## orthorhombic Ga (Cmce, orthorhombic)
r²SCAN results
PDOS(EF) of gallium 4s orbitals per eV per atom of Ga: 0.027
PDOS(EF) of gallium 4p orbitals per eV per atom of Ga: 0.13